{"compound": "wolframite-type MoNiO4", "system": "+2% (010) biaxial strain", "method": "HSE06", "remark": "not the ground state", "longest Ni bond length in the first coordination shell [Å]": 2.103, "strain perpendicular to the (010) plane [%]": -1.826}
{"compound": "NiNb4", "space_group": "Fmmm", "system": "P = 8 GPa", "method": "r²SCAN", "longest Ni bond length in the first coordination shell [Å]": 2.865, "volume change [%]": -3.986}
{"compound": "Zr3NiO", "space_group": "Cmcm", "method": "r²SCAN", "longest Ni bond length in the first coordination shell [Å]": 2.663}
{"compound": "Co4Ni", "space_group": "Immm", "system": "+1.2% biaxial strain in the (100) plane", "method": "r²SCAN", "longest Ni bond length in the first coordination shell [Å]": 2.504, "strain perpendicular to the (100) plane [%]": -0.709}